r2SCAN shifted to the HSE06 gap run on monoclinic RbYb(SO4)2 (P2/c) finished: n (λ = 589 nm, E at 22° to c) = 1.56, RI at 589 nm (along b) = 1.60, principal refractive index at 589 nm (16° from a) = 1.62
r2SCAN+rVV10 shifted to the HSE06 gap run on monoclinic C5H8O3S2 (P2_1/c) finished: principal refractive index at 589 nm (13° from a) = 1.69, RI at 589 nm (along b) = 1.76, n (λ = 589 nm, E at 24° to c) = 1.88
r2SCAN+rVV10 shifted to the HSE06 gap run on monoclinic C10H13ClN2O4S (C2/m) finished: RI at 589 nm (along b) = 1.54, principal refractive index at 589 nm (8° from a) = 1.78, refractive index at 589 nm nearly normal to the ab plane = 1.90
r2SCAN+rVV10 shifted to the HSE06 gap run on Ca4Te3Se (Cmmm) finished: refractive index n along [100] at λ = 589 nm = 2.57, RI at 589 nm (along b) = 2.56, refractive index for 589 nm light polarised parallel to the c-axis = 2.57
r2SCAN+rVV10 shifted to the HSE06 gap run on orthorhombic Cs2HgS2 (Pbam) finished: refractive index n along [100] at λ = 589 nm = 2.34, RI at 589 nm (along b) = 2.00, refractive index for 589 nm light polarised parallel to the c-axis = 1.89
r2SCAN shifted to the HSE06 gap run on orthorhombic ScInO3 (Pnma) finished: refractive index n along [100] at λ = 589 nm = 2.10, RI at 589 nm (along b) = 2.05, refractive index for 589 nm light polarised parallel to the c-axis = 2.10
r2SCAN+rVV10 shifted to the HSE06 gap run on triclinic C7H19Cl2CuN3 (P-1) finished: refractive index at 589 nm for light polarized almost perpendicular to the bc plane = 1.64, n (λ = 589 nm, E at 8° to c) = 1.67, 589 nm refractive index along an indicatrix axis inclined at 3° to b = 1.73
r2SCAN shifted to the HSE06 gap run on Sr7CaPt2O12 (R32) finished: refractive index at 589 nm (E ⊥ c) = 2.06, refractive index for 589 nm light polarised parallel to the c-axis = 2.11
r2SCAN+rVV10 shifted to the HSE06 gap run on triclinic C17H15NNiO5S (P-1) finished: 589 nm refractive index along an indicatrix axis inclined at 24° to b = 1.67, refractive index at 589 nm nearly normal to the ab plane = 1.77, principal refractive index at 589 nm (41° from a) = 1.94
r2SCAN+rVV10 shifted to the HSE06 gap run on rhombohedral UHTe2 (R3m) finished: refractive index at 589 nm (E ⊥ c) = 3.69, refractive index for 589 nm light polarised parallel to the c-axis = 3.86
r2SCAN+rVV10 shifted to the HSE06 gap run on Ca2YbSbBr3 (P4/mmm) finished: refractive index at 589 nm (E ⊥ c) = 2.36, refractive index for 589 nm light polarised parallel to the c-axis = 2.64
r2SCAN+U shifted to the HSE06 gap run on monoclinic Cu2NiO4 (C2/c) finished: n (λ = 589 nm, E at 9° to c) = 3.33, refractive index at 589 nm for light polarized almost perpendicular to the bc plane = 3.74, 589 nm refractive index along an indicatrix axis inclined at 3° to b = 4.54